According to r2SCAN+rVV10, the reaction Hf(MeCp)2Me(OMe) → Hf(MeCp)2(OMe)* + Me* (Hf(MeCp)2Me(OMe) = methoxo(methyl)bis(methylcyclopentadienyl)hafnium) on a-MoO₃ surface (4.1 OH nm⁻²) representing the native oxide of molybdenum (A = 1.46 nm² per cell) (remark: one patch of a glass that a learned potential made) has an interatomic distance across the newly formed Hf–O bond in the relaxed product of 2.09 Å and an interatomic distance across the newly formed C–Mo bond in the relaxed product of 2.16 Å.
According to r2SCAN+rVV10, the reaction O-H* + Hf(NMe2)4 → O-Hf(NMe2)3* + HNMe2 (first ligand exchange) on hydroxylated monoclinic HfO2(-111), with 2.3 terminal OH and 2.3 bridging OH per nm² (1.31 nm² cell) has an interatomic distance of the newly created Hf-O bond in the reaction product of 1.91 Å.
At the r2SCAN+rVV10 level, the reaction O-H* + HfCl4 → O-HfCl3* + HCl on hexagonal-phase La₂O₃(0001) hydroxylated to 10.0 OH groups/nm² (A = 1.20 nm² per cell) (remark: other bonds change too; the slab has a lower form; the surface has many forms, and lower ones may exist) shows an interatomic distance across the newly formed Hf–O bond in the relaxed product of 1.99 Å.
At the r2SCAN+rVV10 level, the reaction O-H* + HfCp2Cl2 → O-Hf(C5H5)2Cl* + HCl (HfCp2Cl2 = dichlorobis(cyclopentadienyl)hafnium) on amorphous Ta2O5 with 4.7 OH per nm² (1.27 nm² cell) (remark: one patch of a glass that a learned potential made; the slab has a lower form) shows an interatomic distance across the newly formed Hf–O bond in the relaxed product of 2.00 Å.
At the r2SCAN+rVV10 level, the reaction O-H* + Hf(MeCp)2Me(OMe) → O-Hf(MeCp)2Me* + MeOH (Hf(MeCp)2Me(OMe) = methoxo(methyl)bis(methylcyclopentadienyl)hafnium) on amorphous SiO₂ with 4.1 OH per 100 Å² of surface (A = 1.45 nm² per cell) (remark: one patch of a glass that a learned potential made; the reference surface relaxed to a lower form; the slab has a lower form) shows an interatomic distance across the newly formed Hf–O bond in the relaxed product of 2.07 Å.
At the r2SCAN+rVV10 level, the reaction O-H* + Hf(NEtMe)4 → O-Hf(NEtMe)3* + HNEtMe (first ligand exchange) on hydroxylated monoclinic ZrO2(-111), with 4.5 bridging OH per nm² (1.33 nm² cell) shows an interatomic distance of the newly created Hf-O bond in the reaction product of 2.27 Å.
According to r2SCAN+rVV10, the reaction O-H* + HfCp2Me2 → O-Hf(C5H5)Me2* + CpH (HfCp2Me2 = bis(cyclopentadienyl)dimethylhafnium) on OH/NH-covered β-Si₃N₄(0001), with 6.0 OH nm⁻² and 6.0 NH nm⁻² (A = 1.50 nm² per cell) (remark: the slab has a lower form) has an interatomic distance across the newly formed Hf–O bond in the relaxed product of 1.97 Å.
At the r2SCAN+rVV10 level, the reaction HfCp2Cl2 → Hf(C5H5)2Cl* + Cl* (HfCp2Cl2 = dichlorobis(cyclopentadienyl)hafnium) on amorphous WO₃ with 4.1 OH/nm² (model of the native oxide on W) (A = 1.46 nm² per cell) (remark: one patch of a glass that a learned potential made) shows an interatomic distance across the newly formed Hf–O bond in the relaxed product of 2.06 Å and an interatomic distance across the newly formed Cl–W bond in the relaxed product of 2.41 Å.
At the r2SCAN+rVV10 level, the reaction O-H* + Hf(NMe2)4 → O-Hf(NMe2)3* + HNMe2 (first ligand exchange) on Si0.5Ge0.5(100), with OH on each dimer's Si and H on its Ge, on alternate sides of the row (1.22 nm² cell) (remark: one random arrangement of the alloy) shows an interatomic distance of the newly created Hf-O bond in the reaction product of 1.98 Å.
At the r2SCAN+rVV10 level, the reaction O-H* + HfCp(OMe)3 → O-Hf(OMe)3* + CpH (HfCp(OMe)3 = (cyclopentadienyl)trimethoxohafnium) on Cu2O(100) with 5.6 bridging OH per nm² (a model of copper's native oxide) (1.43 nm² cell) shows an interatomic distance across the newly formed Hf–O bond in the relaxed product of 1.95 Å.
According to r2SCAN+rVV10, the reaction O-H* + HfCpCl3 → O-Hf(C5H5)Cl2* + HCl (HfCpCl3 = trichloro(cyclopentadienyl)hafnium) on amorphous TiO2 with 4.1 OH per nm² (1.46 nm² cell) (remark: one patch of a glass that a learned potential made) has an interatomic distance across the newly formed Hf–O bond in the relaxed product of 2.20 Å.
At the r2SCAN+rVV10 level, the reaction HfI4 → HfI3* + I* on amorphous Al2O3 with 7.2 OH per nm² (1.11 nm² cell) (remark: one patch of a glass that a learned potential made; other bonds change too; the slab has a lower form) shows an interatomic distance across the newly formed Hf–O bond in the relaxed product of 2.28 Å and an interatomic distance across the newly formed I–Al bond in the relaxed product of 2.57 Å.